orthorhombic TiCoSi [Pnma] by GGA-PBE => density of states within about 0.4 eV of the Fermi energy 0.794 states/eV per atom